{"compound": "Zn3Pt6Mo2Cr", "space_group": "Cmmm, #65", "method": "DFT (PBEsol)", "remark": "not the ground state; without LO-TO splitting", "maximum zone-center phonon frequency (no LO-TO splitting) [cm^-1]": 246}